DFT results

## monoclinic Sr2Pd2Zn3 (010) surface in C2/m, d_slab = 10.3 Å
MACE-MPA-0 (machine-learned potential) results
surface energy γ: 0.81 J m⁻²